Computed values

According to rev-vdW-DF2, the reaction Al(CH3CH(CH2)CH3)(iPr-amd)* → Al(iPr-amd)* + CH3CH(CH2)CH3* on Al/Cu-terminated θ-CuAl2(101) (iPr-amd: N,N'-diisopropylacetamidinate) (remark: this method puts whole depositions too far uphill) has a reaction energy with each species adsorbed separately of 0.34 eV. At the RPBE//rev-vdW-DF2 level, the reaction SiF2N(CH3)2* → N(CH3)2* + SiF2* on Co/Si-terminated CoSi2(110) (remark: not checked against measurements) shows a reaction energy with each species adsorbed separately of 0.18 eV. According to rev-vdW-DF2//r²SCAN+rVV10, the etch step (*Cl)3(*O)(*OH)ZrCl → the surface without it + ZrCl4(g) (ZrCl4 leaving; once the site has reacted with 4 HCl) on clean (001) face of ZrO2 in the monoclinic phase (simulation cell of 1.07 nm²) (remark: not checked against measurements; the surface is metastable, as it has a lower form) has an energy change on reaction to the separated products of 2.24 eV. According to rev-vdW-DF2//r²SCAN+rVV10, the etch step *NH + HF(g) → F (held as an anion, near the surface but with no covalent bond to it) + *NH-H (HF splitting its H-F bond) on GaN(10-10) with coadsorbed NH2 (one on each surface Ga) and H (one on each surface N) (simulation cell of 0.99 nm²) (remark: not checked against measurements; other bonds change too) has a reaction energy from separated reactants to product of -1.12 eV. According to r²SCAN+rVV10//rev-vdW-DF2, the reaction Ta(CH3)2(NH)Cl2* → Ta(CH3)2NCl2* + H* on N-terminated ε-TaN(10-11) (remark: this method puts whole depositions too far uphill) has a reaction energy with each species adsorbed separately of -0.93 eV. According to r²SCAN+rVV10//rev-vdW-DF2, the reaction N2H4* + Cl* → NH2NH* + HCl* on Rh(211) precovered with 5.6 Cl per nm² (1.07 nm² cell) (remark: not checked against measurements; the slab's lower magnetic state isn't used) has a reaction energy with each species adsorbed separately of 0.80 eV. At the r²SCAN+rVV10//rev-vdW-DF2 level, the elementary step SiH2I2* → SiH2I* + I* on the Si termination of NiSi2(111) at 15.6 nm⁻² Ni precoverage (in-plane cell area 1.15 nm²) (remark: not checked against measurements; an adsorbed state may be short-lived; it may split as it lands) shows a reaction energy with each species adsorbed separately of -0.82 eV. According to PBE0-D3(BJ) on r²SCAN+rVV10 geometries, the reaction Si-OH + CH3OH → Si-OCH3 + H2O of one molecule with one Si-OH bond in amorphous SiO2 with one OH group to six Si (modelled as Si36O75H6) (at one 1.61 Å bond picked as typical, with the attacked Si bonded to 4 O, and the leaving O to 1 H and 1 Si at an angle of 123° to the bond) (remark: the same calculation in r2SCAN+rVV10 missed its lab check on reaction energies; the glass is a bond-switching model) has an overall reaction energy from the separated molecule and glass to the reacted glass and gaseous by-product (negative if exothermic) of 0.03 eV. At the optB88-vdW//rev-vdW-DF2 level, Si2H6* → SiH3SiH2* + H* on acac-precovered Ru(0001) (2.5 acac/nm²) (1.59 nm² cell, acac: acetylacetonate) (remark: not checked against measurements; an adsorbate has partly split; an adsorbed state may be short-lived; it may split as it lands) shows a reaction energy with each species adsorbed separately of -0.09 eV. At the RPBE//rev-vdW-DF2 level, the reaction SiClF2* → SiF2* + Cl* on Si-terminated HfSi(210) (axes b < c < a) (remark: not checked against measurements) shows a reaction energy with each species adsorbed separately of -0.15 eV. At the RPBE//rev-vdW-DF2 level, CH3CH2I* → CH3CHI* + H* on acac-precovered Ir(111) (3.1 acac/nm²) (1.61 nm² cell, acac: acetylacetonate) (remark: not checked against measurements; the layer rearranges into a higher form than its reference, and a lower one may exist; the layer rearranges into a lower form than its reference; the layer has a lower arrangement that the search missed; the search may have missed a lower arrangement of the layer) shows a reaction energy with each species adsorbed separately of 2.80 eV. According to RPBE//r²SCAN+rVV10, the etch step *PH2 + *PH → *P + PH3(g) (PH3 forming from PH2 and a neighbouring PH; once the site has reacted with 3 HF) on bare InP(110) (1.47 nm² cell) (remark: not checked against measurements; other bonds change too; the initial surface may have a lower form; the reference surface relaxed to a lower form) has a reaction energy to separated products at the most favorable site found of 0.71 eV. At the RPBE//r²SCAN+rVV10 level, the etch step *CoCl + *Cl → CoCl2(g) (the Co is an adatom, and takes Cl from the terrace) on Co(0001) bearing 4.8 terrace Cl per nm² (surface area of 0.84 nm² per cell) (remark: not checked against measurements; the open-shell product is less sure) shows a ΔE to the separated products of 1.68 eV, a reaction energy of the product desorption step of 1.60 eV and a product desorption energy from the most stable adsorption geometry found of 1.73 eV. According to r²SCAN+rVV10, the reaction O-H* + (O)2Zr(NEtMe)2* → (O)3Zr(NEtMe)* + HNEtMe (later ligand exchange; following O-H* + Zr(NEtMe)4 → O-Zr(NEtMe)3* + HNEtMe and then O-H* + O-Zr(NEtMe)3* → (O)2Zr(NEtMe)2* + HNEtMe; the grafted Zr is bonded to two O of the surface) on amorphous SiO2 surface with 4.1 OH groups per square nanometer (in-plane supercell area of 1.45 nm²) (remark: not checked against measurements; may be largely strain; one patch of a glass that a learned potential made) has an energy of the separated products relative to the initial state of 0.27 eV, a ΔE_rxn to the adsorbed products, prior to product desorption of -0.66 eV and an energy cost of releasing the product molecule from the surface into the gas phase of 0.93 eV. At the RPBE//r²SCAN+rVV10 level, the etch step *WF5 + *F → WF6(g) (the W is an adatom, and takes F from the terrace) on W(110) bearing 3.5 terrace F per nm² (surface area of 1.13 nm² per cell) (remark: not checked against measurements) shows a ΔE to the separated products of 1.47 eV, a ΔE_rxn with the product adsorbed in its lowest-energy form found of 1.15 eV and a product desorption energy from the most stable adsorption geometry found of 0.33 eV. According to ωB97M-V//r²SCAN+rVV10, the ligand transfer F* + HI → I* + HF, which hands I to a top Li atom (originally bonded to 5 F) on (100) surface of LiF (surface area of 1.18 nm² per cell) (remark: not checked against measurements; the ligand ends on another atom) has a reaction energy from the separated reactants to the separated products of 0.41 eV.